Calculated properties

Formula & Symmetry & Functional & Result \\
\hline
MgIr$_2$Zn$_3$Si$_2$ & P3m1, trigonal & r2SCAN & average Bader volume of Mg 5.4 Å^3; average Bader volume of Ir 25.4 Å^3; average Bader volume of Zn 13.3 Å^3; average Bader volume of Si 12.3 Å^3 \\
La$_3$PdAg$_2$In$_3$ & P-62m, hexagonal & r2SCAN & average Bader volume of La 24.1 Å^3; average Bader volume of Pd 23.4 Å^3; average Bader volume of Ag 27.1 Å^3; average Bader volume of In 26.0 Å^3 \\
Cs2RbSn2I7 & I4/mmm & r2SCAN+rVV10 & average Bader volume of Cs 43.4 Å^3; average Bader volume of Rb 36.0 Å^3; average Bader volume of Sn 23.5 Å^3; average Bader volume of I 55.4 Å^3 \\
SrGe & Pnma & r2SCAN & average Bader volume of Sr 21.7 Å^3; average Bader volume of Ge 35.6 Å^3 \\
CaMg$_3$Ag$_4$ & P4/mmm, tetragonal & r2SCAN & average Bader volume of Ca 13.4 Å^3; average Bader volume of Mg 7.1 Å^3; average Bader volume of Ag 31.1 Å^3 \\
La$_2$Pt & Cmc2$_1$, orthorhombic & r2SCAN & average Bader volume of La 27.7 Å^3; average Bader volume of Pt 35.1 Å^3 \\
Ba$_2$Pt$_4$GaSb$_3$ & P-4m2, tetragonal & r2SCAN & average Bader volume of Ba 24.9 Å^3; average Bader volume of Pt 25.3 Å^3; average Bader volume of Ga 16.4 Å^3; average Bader volume of Sb 22.5 Å^3 \\
NaPb2MnCl8 & P2/m & r2SCAN+U+rVV10 & average Bader volume of Na 9.5 Å^3; average Bader volume of Pb 23.0 Å^3; average Bader volume of Mn 10.3 Å^3; average Bader volume of Cl 32.1 Å^3 \\